{"formula": "AgTl2GaF6", "sg": "P-3m1", "xc": "r2SCAN+SOC", "ΔHf [eV/atom]": -2.13}
{"formula": "Zn₂ZrGe", "sg": "P4/mmm, No. 123", "xc": "HSE06", "ΔHf [eV/atom]": -0.43}
{"formula": "MnCu₂Ba₂O₂Se₂", "sg": "I4/mmm, No. 139", "xc": "r²SCAN", "ΔHf [eV/atom]": -1.66}
{"formula": "SnCdBeSiP₄", "sg": "I-4, No. 82", "xc": "LDA", "remark": "doubtful: it includes the strain energy of another functional's geometry", "ΔHf [eV/atom]": -0.16}